Computed values

monoclinic NiCoPt6Si8 (Cm) ((001) biaxial strain, ε∥ = +3%, ε⊥ = 0) was studied in SevenNet-l3i5 (machine-learned potential), where its strain energy Es equals 26.56 meV atom⁻¹ and its average in-plane stress (tensile positive) equals 9.048 GPa. monoclinic SnGeSi2O8 (Pm) ((010)-plane biaxial strain: -2%) was studied in SevenNet-0 (machine-learned potential), where its strain energy Es equals 9.829 meV atom⁻¹ and its average in-plane stress (tensile positive) equals -8.467 GPa.